DFT results

TiNbNi2Zn2 (P-3m1, trigonal) / r²SCAN / a-axis lattice constant 4.253 Å / cell length c 5.117 Å / calculated density 8.057 g/cc / mean nearest-neighbour (NN) spacing 2.490 Å / shortest interatomic distance 2.456 Å
Sr2PdCuAs4, thin film exposing the (110) face, ~8 Å thick, indexed on the ordered crystal's axes, outermost Pd replaced by Pt / BEEF-vdW / calculated band gap 0.00 eV
(100) W2Mo8Cr surface (C2/m, monoclinic), film thickness 7.6 Å / PBEsol / electron work function 4.33 eV
Cu2CdGeS3Te (Cm, monoclinic) / PBEsol / Debye temperature from elastic constants 270.4 K / hole effective mass m_h* harmonically averaged over directions 0.227 m0
LuOH (R-3m, rhombohedral) / HSE06 / calculated band gap 4.00 eV
La3HfSb5 (P63/mcm, hexagonal), Ca_La, sublattice concentration 1/12 / MACE-MPA-0 (machine-learned potential) / substitution energy E_sub 1.09 eV
Cs2Sr2AsBi (P4mm, tetragonal) / MS0 / calculated largest E_g near the Fermi energy 1.358 eV / calculated HOMO-LUMO gap 1.358 eV
Ga7AlTe2Se6 (P3m1), I substituting for Se (site 5 of 6), 1 in 18 / r²SCAN+D3(BJ) / a-axis lattice constant 3.854 Å / cell length c 32.61 Å / average distance from the dopant site to its 3 nearest neighbors 2.819 Å / per-atom volume change ΔV/V_0 0.867 %
MgSc2Sn2 (P4/mbm, tetragonal) / PET-MAD-S 1.6 (machine-learned potential) (remark: without LO-TO splitting) / maximum zone-center phonon frequency (no LO-TO splitting) 266 cm-1
germanium monoxide (GeO) (Pca21, orthorhombic), two-dimensional crystal, 2-layer stack / r²SCAN+rVV10 / mean nearest-neighbour (NN) spacing 1.920 Å / thickness between the outermost atoms 7.611 Å / average spacing between neighboring layers 5.298 Å
Ca2LaSbO6 (P21/c, monoclinic) / HSE06 / a-axis lattice constant 5.671 Å / cell parameter along the b axis 5.967 Å / cell length c 9.992 Å / calculated density 5.194 g/cc / mean nearest-neighbour (NN) spacing 2.095 Å / ∠(a, c) of the conventional cell 124.3 degrees
Ag3CuF8 (R-3m, rhombohedral), Au_Cu, sublattice concentration 1/4 / SCAN+rVV10 (remark: doubtful: the run may have ended in a false, metastable or unconverged electronic or spin state) / net spin magnetisation per cell 0.000 μB / maximum local spin moment 0.000 μB
(110) MgLa2O4 surface (Cmce, orthorhombic), film thickness 7.5 Å / WC / calculated band gap 3.51 eV
Cu2InSn (Pmmn), (100) surface, 8.1 Å film / HSE12s / electron work function 4.42 eV
(100) Zr2Nb surface (P4/nmm, tetragonal), film thickness 8.3 Å / PET-OMat-S (machine-learned potential) / surface energy γ 1.65 J m⁻²
MgLaCu2Al (I-4m2) / HSEsol / mean density of states in a window of roughly ±0.2 eV centred on E_F 0.664 states/eV per atom
C15 TiCo2 (Fd-3m, cubic), Ga_Ti, sublattice concentration 1/8 / LDA (remark: doubtful: it includes the strain energy of another functional's geometry) / substitution energy E_sub 0.52 eV
(0001) Pt2Au surface (P-3m1, trigonal), film thickness 7.0 Å / rVV10+SOC (remark: doubtful) / mean density of states in a window of roughly ±0.2 eV centred on E_F 1.230 states/eV per atom
(100) BeHg3S4 surface (I-42m, tetragonal), film thickness 5.6 Å / N12 (remark: doubtful: it includes the strain energy of another functional's geometry) / surface energy γ 0.49 J m⁻²
V10Ge7 (P-31m, trigonal), neutral vanadium antisite on the Ge site (6-fold site), in the vanadium-rich limit, using a cell of 34 atoms / r²SCAN+SOC / formation enthalpy 0.58 eV
Nb3WSe8 (Cm, monoclinic), two-dimensional crystal, 1 monolayer / rVV10 / mean density of states in a window of roughly ±0.2 eV centred on E_F 0.619 states/eV per atom
(001) Co8Au surface (I4/mmm, tetragonal), film thickness 7.1 Å / PBEsol / surface energy γ 2.65 J m⁻²
MnGa2Se4 (I-4), Ge substituting for Ga (site 2 of 2), 25% Ge / TASK / net spin magnetisation per cell 9.059 μB / maximum local spin moment 4.412 μB
(0001) Cr2Mn surface (P-3m1, trigonal), film thickness 12.2 Å / r²SCAN (remark: doubtful) / electron work function 4.07 eV
(110) Ru2CoNi2Al5 surface (P4/mmm, tetragonal), film thickness 8.3 Å / r²SCAN / mean density of states in a window of roughly ±0.2 eV centred on E_F 0.480 states/eV per atom / spin polarization near the Fermi level -2.17 % / maximum local spin moment 1.119 μB
Nb2VO6 (P42/mnm, tetragonal), Ta_V, sublattice concentration 1/4 / PBEsol (remark: not the ground state) / mean density of states in a window of roughly ±0.4 eV centred on E_F 0.430 states/eV per atom / spin polarization near the Fermi level 20.11 % / net spin magnetisation per cell 5.527 μB / maximum local spin moment 1.336 μB
HgGa4Sb4Te (R3m) / HSEsol / calculated minimum vertical band gap 0.387 eV
Co2Fe (I4/mcm, tetragonal) / HSE06 / mean density of states in a window of roughly ±0.2 eV centred on E_F 0.325 states/eV per atom / spin polarization near the Fermi level -40.66 % / maximum local spin moment 2.913 μB
Y2MnSe4 (I41/amd, tetragonal), Fe_Mn, sublattice concentration 1/4 / HISS / net spin magnetisation per cell 19 μB / maximum local spin moment 4.624 μB
TiMnIr2Co2Al2 (P-4m2, tetragonal), Ti_Al^{×} (site 2 of 2), relative to the pure elements, supercell of 32 atoms / PBEsol / formation enthalpy 0.52 eV
AlB2PAs2 (Imm2, orthorhombic), Vac_As^{×}, relative to the pure elements, supercell of 30 atoms / PBEsol / formation enthalpy 4.32 eV
CoPtIr2Ge2Si6 (Pm, monoclinic) / r²SCAN+rVV10 / volume 15.1 Å³ per atom